First-principles data

[WC] HfZrSi4 [P-1] (remark: doubtful: it includes the strain energy of another functional's geometry): alloy formation enthalpy from the Cmcm parent compounds HfSi2 and ZrSi2 = -0.858 meV per atom